Calculated properties

| crystal | symmetry | system | theory | remark | result | measured |
|---|---|---|---|---|---|---|
| (100)-oriented tetragonal Rb2NbO3F surface | #107 | slab thickness = 8.0 Å | LDA | - | calculated smallest direct gap 3.567 eV | - |
| monoclinic cadmium telluride CdTe | #5 | - | PBEsol | doubtful: the gap is so narrow that the bands may be crossed or inverted | calculated band gap 0.10 eV | CdTe (F-43m): band gap = 1.45 eV (bulk) |
| (010)-oriented monoclinic Sc3NO3 surface | #11 | slab thickness = 4.7 Å | r2SCAN | - | calculated band gap 2.45 eV | - |
| tetragonal cobalt nickel selenide Co5NiSe8 | #119 | neutral Se vacancy (next to 4 Co), cell size N_atoms = 28 | r2SCAN+rVV10 | - | density of states within about 0.4 eV of the Fermi level 0.541 states/eV per atom; spin polarisation near the Fermi level 2.83 %; largest spin moment on one atom 1.852 μB | - |